Computed values

According to PBEsol ΔSCF on r2SCAN+rVV10 geometries, a C atom (in a molecule with no bond to the surface; bonded to 3 H and S) of intact adsorbed MeSO3H on amorphous SiO2 with 4.1 OH per nm² (coverage 0.69 per nm²) (remark: not checked against measurements; one small patch, and a learned potential made the glass; the surface is metastable, as it has a lower form) has a shift in carbon 1s binding energy from that of carbon bonded to 3 H and S in methanesulphonic acid vapour of -1.28 eV.

At the PBEsol ΔSCF on r2SCAN+rVV10 geometries level, a C atom (bonded to 2 H, C and I) of intact adsorbed EtI on amorphous HfO2 with 6.7 OH per nm² (coverage 0.84 per nm²) (remark: not checked against measurements; one small patch, and a learned potential made the glass) shows a core-level C 1s binding-energy shift (relative to C bonded to 2 H, C and I in gaseous EtI) of -1.42 eV.